Calculated properties

When the (10-13) surface of Pd3Pb2Sb (No. 194) is calculated with r2SCAN+rVV10, the work function Φ is 4.2 eV. We ran hybrid DFT (HSE06) on brookite TiO2 and found that its ΔE_f is -3.2 eV atom⁻¹. In experiments on it, the formation enthalpy is -941.8 kJ/mol (brookite, 298 K). When NiV2O6 (No. 2) is calculated with DFT (r2SCAN), the thermal-conductivity-weighted median phonon mean free path at room temperature from r2SCAN BTE calculations is 33.6 nm and the four-phonon scattering fraction for heat-carrying modes at room temperature from the Boltzmann transport equation with r2SCAN is 5.0 %. We ran r2SCAN+rVV10 on ZnIn2Se2S2 (No. 111) and found that its density ρ is 4.84 g/cm3, its E_hull (compound itself excluded from the hull) is 19 meV atom⁻¹ and its E_coh is 3.40 eV atom⁻¹. When LiZrS2 (No. 166) is calculated with r2SCAN+rVV10, the ω_p,a is 5.16 eV, the plasma energy along the b direction is 5.16 eV, the Drude plasma frequency for E ∥ c is 1.79 eV and the maximum plasma frequency over all directions is 5.16 eV. When Sc3VO6 (No. 148) is calculated with r2SCAN+U, the bulk modulus B_0 is 188 GPa. When Pb2La4Cl3 (No. 164) is calculated with anisotropic Eliashberg theory in r2SCAN, the anisotropic Migdal–Eliashberg critical temperature T_c calculated with r²SCAN is 0.4 K. We ran DFT (r2SCAN) on the (112) surface of KMnTe2 (No. 119) and found that its surface energy is 0.2 J m⁻². When Sn2Te3 (R-3m) (temperature: 300) is calculated with Boltzmann equation in PET-OMAD, on a structure that the potential relaxed and DFT didn't, the MLIP-predicted mean relative line width of the phonon modes at room temperature from the Peierls-Boltzmann equation is 2.46 %, the relative weight of the Wigner coherence term in κ_lat at room temperature (BTE with an ML interatomic potential) is 6.51 %, the proportion of heat-carrying phonon scattering due to 4-phonon interactions at room temperature (Peierls-Boltzmann equation, machine-learning force field) is 12.5 % and the cutoff MFP giving half of the total lattice thermal conductivity at room temperature by the BTE with a machine-learned force field is 11.0 nm. We ran r2SCAN+U on K2CoO2 (No. 14) and found that its ΔE_f is -1.4 eV atom⁻¹. We ran HSE06+D3 on CaBi2O4 (No. 12) and found that its magnetic moment per atom is 0.0 μB/atom. When the (0001) surface of In3Se2 (No. 166) is calculated with r2SCAN+rVV10, the work function Φ is 5.5 eV. We ran hybrid DFT (HSE06) on Sc4Ga4O11 (No. 1) and found that its theoretical E_g (direct) is 2.89 eV and its bandgap calculated with spin–orbit coupling (SOC) is 2.71 eV. We ran G₀W₀@r2SCAN on Ba2ZnSb2 (No. 72) and found that its theoretical G0W0 band gap to which the spectrum is shifted is 0.97 eV and its quasi-particle gap from single-shot GW is 0.97 eV. When trirutile Cr2WO6 is calculated with r2SCAN+U+rVV10, the magnetic moment per atom is 0.0 μB/atom. When the (011) surface of InMoO3 (P-1) is calculated with DFT (r2SCAN), the IP is 4.7 eV.